compound  system  functional  remark  result
α-cristobalite SiO2(101) slab bearing 4.9 single silanols (≡Si-OH) per square nanometer of surface  band of the antisymmetric Si-Cl stretch of Cl bonded to Si (mixed with the skeletal bend at Si bonded to three Cl and O; 2 modes per cell) at the reacting site after the step Hf-O-H* + SiCl4 → Hf-O-SiCl3* + HCl (earlier: HfCl4 binds at O-H and loses Cl as HCl, then H2O replaces the grafted group's Cl with OH, releasing HCl (three times)), 1.6 nm² surface cell  r2SCAN+rVV10  such values missed their lab check in r2SCAN+rVV10; the product may have lower forms  harmonic vibrational frequency (intensity-weighted average) 598 cm-1; ν̃_harm with H replaced by ²H 581 cm-1
H-terminated Si(111) (one H per surface Si atom)  band of the Si-H stretch of SiH bonded to three Si (the lower in wavenumber of 2 such; 2 modes per cell) at the reacting site after the step Si-H* + Hf(NEtMe)4 → Si-Hf(NEtMe)3* + HNEtMe, 1.2 nm² surface cell  PBEsol  the product may have lower forms  harmonic vibrational frequency (intensity-weighted average) 2064 cm-1